Computed values

Q: What does r2SCAN give for GaCo4Ti5 [P4/mmm]?
A: The formation energy is -0.4 eV atom⁻¹.

Task: estimate the r2SCAN result for Nb4Bi5AgO18 [Cm].
Answer: formation energy -2.1 eV atom⁻¹

Q: What does r2SCAN give for Cu3Ni2 [R-3m]?
A: The formation energy is 0.0 eV atom⁻¹.

Q: What does r2SCAN+rVV10 give for AlGaNa2Se4 [I-4]?
A: The formation energy is -1.1 eV atom⁻¹.

Q: What does r2SCAN give for Nb6P2N [C2/m]?
A: The formation energy is -0.9 eV atom⁻¹.

Task: estimate the r2SCAN+rVV10 result for Sr3TeSe2 [Immm].
Answer: formation energy -2.2 eV atom⁻¹

Task: estimate the r2SCAN result for TaHfCN [R3m].
Answer: formation energy -1.2 eV atom⁻¹

Q: What does r2SCAN give for Zn4Zr3Se [I4/mcm]?
A: The formation energy is -0.6 eV atom⁻¹.

Q: What does r2SCAN give for Y3Zn9Si2 [Immm]?
A: The formation energy is -0.4 eV atom⁻¹.

Q: What does r2SCAN+rVV10 give for NdDyH2I4 [P-6m2]?
A: The formation energy is -1.4 eV atom⁻¹.

Task: estimate the r2SCAN result for Sn2Cu2Sr [P4/nmm].
Answer: formation energy -0.4 eV atom⁻¹

Q: What does r2SCAN give for IrTaCa [P4/nmm]?
A: The formation energy is -0.5 eV atom⁻¹.

Task: estimate the r2SCAN result for CuRu4Ti5 [P4/mmm].
Answer: formation energy -0.7 eV atom⁻¹

Task: estimate the r2SCAN result for PdYAs [P-62m].
Answer: formation energy -1.3 eV atom⁻¹

Q: What does r2SCAN give for SnAlAu4 [C2/m]?
A: The formation energy is -0.1 eV atom⁻¹.

Task: estimate the r2SCAN result for Zn2Rb3F9 [R-3c].
Answer: formation energy -2.4 eV atom⁻¹

Task: estimate the r2SCAN result for WV2O8 [Cm].
Answer: formation energy -2.4 eV atom⁻¹

Task: estimate the r2SCAN+rVV10 result for C12H12BF2N3O [P-1].
Answer: formation energy -0.4 eV atom⁻¹

Q: What does r2SCAN+rVV10 give for InBiRb2Te4 [I-42m]?
A: The formation energy is -0.8 eV atom⁻¹.

Task: estimate the r2SCAN result for K3YbP2O8 [C2/m].
Answer: formation energy -2.7 eV atom⁻¹

Task: estimate the r2SCAN result for Rh2Cr3N [P4_132].
Answer: formation energy -0.2 eV atom⁻¹

Q: What does r2SCAN give for AgPtSr [P2_1/c]?
A: The formation energy is -0.6 eV atom⁻¹.

Task: estimate the r2SCAN result for Ru5Zr4Mg [P4/mmm].
Answer: formation energy -0.6 eV atom⁻¹

Task: estimate the r2SCAN+rVV10 result for Pt2K3RbAs2 [Pm].
Answer: formation energy -0.5 eV atom⁻¹

Q: What does r2SCAN give for LiCe2In3 [P63/mmc]?
A: The formation energy is -0.5 eV atom⁻¹.

Q: What does r2SCAN+U give for PuO6S [P2_1/c]?
A: The formation energy is -2.1 eV atom⁻¹.

Task: estimate the r2SCAN result for Ga2Y2Ge [C2/m].
Answer: formation energy -0.8 eV atom⁻¹

Task: estimate the r2SCAN+U result for PdCoO3 [R-3].
Answer: formation energy -0.9 eV atom⁻¹

Q: What does r2SCAN give for CoFe3Y2Si4 [P-4m2]?
A: The formation energy is -0.6 eV atom⁻¹.

Q: What does r2SCAN give for BaRh3P2 [C2/m]?
A: The formation energy is -0.9 eV atom⁻¹.

Task: estimate the r2SCAN+U result for BaSr7CoFe7O24 [R3m].
Answer: formation energy -2.2 eV atom⁻¹

Q: What does r2SCAN give for Ca2InSn [P4/mmm]?
A: The formation energy is -0.6 eV atom⁻¹.